Calculated properties

## rubidium magnesium telluride (Rb2MgTe2) in Ibam
r2SCAN meta-GGA results
G-modulus: 7 GPa
tensile modulus: 19 GPa

## Ca2HgCdS4 in I-42m
HSE06 hybrid DFT results
frequency of the highest optical mode at Γ calculated with the HSE06 hybrid functional, neglecting LO–TO splitting: 285 cm⁻¹
HSE06 IIR of the most intense line: 1147 km/mol per formula unit
volume-normalised total infrared band strength at the HSE06 level: 11.61 km/mol per Å³
HSE06-calculated ratio of the strongest infrared line's strength to the summed strength of all lines: 44 %
wavenumber of the most intense infrared band calculated with HSE06: 213 cm⁻¹

## TiV3O9 in C2/m
r²SCAN+U results
min ω_opt(Γ): 65 cm⁻¹

## Rb-Au-Pb compound RbAuPb2 in Cmcm
r2SCAN meta-GGA results
cell volume per atom: 32.5 Å³ per atom

## strontium indium oxide (Sr2In2O5) in Pbcm
HSE06 hybrid DFT results
computed smallest direct band-gap energy Eg,dir: 3.15 eV

## ScTi5N6 in C2/m
r²SCAN+DMFT at 600 K with no U on the anions, paramagnetic, from the conductivity under 0.5 eV results
DMFT plasma frequency from the optical conductivity below 0.5 eV: 6.55 eV

## Ta-W compound Ta5W3 in P4/mmm
r²SCAN+rVV10, from the optical spectrum results
ħω_p (Drude): 6.98 eV

## cadmium gallium tin arsenide (CdGa2SnAs4) in I-42m
HSE06 hybrid DFT results
computed band gap: 0.63 eV

## Y-Mg-Ga compound YMg3Ga2 in P6/mmm
r2SCAN meta-GGA results
smallest principal value of the plasma frequency tensor: 5.00 eV
maximum plasma frequency over all directions: 5.19 eV
plasma frequency ωp along a: 5.19 eV
plasma frequency ωp along b: 5.19 eV
intraband plasma frequency for c-axis polarisation: 5.00 eV
root mean square Fermi velocity: 6.24 10⁵ m/s

## rock-salt YSb in Fm-3m
r2SCAN meta-GGA results
G-modulus: 40 GPa
tensile modulus: 100 GPa

## hexagonal InGaO3 in P63/mmc
r2SCAN meta-GGA results
lattice contribution to the thermal conductivity along a at 300 K (Boltzmann transport, r2SCAN functional): 23.97 W/(m K)
κph(300 K) parallel to b from the Peierls–Boltzmann equation at the r²SCAN level: 23.97 W/(m K)
κL along c at 300 K (r2SCAN-BTE): 22.07 W/(m K)
phonon mean free path at 50% cumulative lattice thermal conductivity at 300 K (BTE, r2SCAN): 107.4 nm
directionally averaged lattice thermal conductivity κl at 300 K for a monoisotopic composition (Peierls–Boltzmann equation, r2SCAN): 23.44 W/(m K)
fractional four-phonon contribution to the inverse lifetime of heat-carrying phonons at 300 K from Boltzmann transport theory at the r2SCAN level: 3.6 %

## hafnium gallium antimonide (Hf2GaSb3) in P-4m2
r2SCAN meta-GGA results
transport spin polarization (negative if minority spins dominate): 0.00 %
smallest principal value of the plasma frequency tensor: 2.15 eV
maximum plasma frequency over all directions: 4.78 eV
resistivity scaling figure of merit ρ0 × λ: 20.8 10⁻¹⁶ Ω m²
resistivity times electron mean free path along the axis where the product is smallest: 15.3 10⁻¹⁶ Ω m²
resistivity–mean free path product along the least favorable axis: 74.9 10⁻¹⁶ Ω m²

## Ag2ZnSiTe4 in I-4, temperature: 300, mass of: Ag, mass: 63.5
Boltzmann equation in r²SCAN, with Ag's mass set to 63.5 results
Tr(κph)/3 at T = 300 K from the phonon Boltzmann equation at the r2SCAN level, with one atomic species assigned a different mass: 1.65 W/(m K)
largest eigenvalue of κ_lat (r2SCAN, phonon BTE, T = 300 K, one element's mass altered): 1.68 W/(m K)
lowest directional κL at 300 K (r2SCAN, phonon BTE, mass of one element altered): 1.59 W/(m K)
r2SCAN-BTE phonon thermal conductivity anisotropy factor (highest/lowest direction) at 300 K after changing the atomic mass of one element: 1.06
isotopically pure average lattice thermal conductivity at 300 K (r2SCAN, BTE, one element's mass changed): 1.67 W/(m K)
mean relative phonon linewidth at 300 K (BTE, r2SCAN, one element's mass changed): 3.12 %

## Tb4Fe29Si5 in C2/m
r2SCAN meta-GGA results
remark: 4f moments left out
magnetization M: 1.82 μB/atom

## rubidium platinum oxide (Rb3PtO4) in I4/mmm
r²SCAN, with HSE06's ε∞ results
static dielectric constant κ: 9.2

## calcium palladium phosphide (CaPd4P2) in P42/mnm
linear response in r²SCAN results
electron-phonon interaction constant λ: 0.54